Calculations on BeZnS2 (P3m1) with DFT-LDA yield a reciprocal of the direction-averaged inverse hole effective mass of 0.531 m0.